crystal; space group; case; functional; remark; result
MoCo2Al; Fm-3m; +3% uniaxial strain along [001]; DFT-PBEsol; -; "density of electronic states g(E) within roughly 0.2 eV on either side of the Fermi level 0.983 states/eV per atom; mean Fermi velocity ⟨v_F⟩ 2.340 10⁵ m/s; spin polarisation of the electronic states near the Fermi level -14.93 %; largest local spin magnetic moment μ_spin 0.913 Bohr magnetons"
CoFe2Mn; R3m; -; DFT (r2SCAN); doubtful: it includes the strain energy of another functional's geometry; formation enthalpy 0.20 eV per atom
CrO3; Ama2; +1.6% biaxial strain in the (010) plane; PBE+D3(BJ); -; "energy difference ΔE with respect to the unstrained lattice 1.023 meV per atom; average in-plane stress (tensile positive) 0.884 GPa"
Al2NiTi; Pmc2_1; ε_biax = +3% in the (100) plane; DFT-PBEsol; -; volume per atom 14.6 Å³ per atom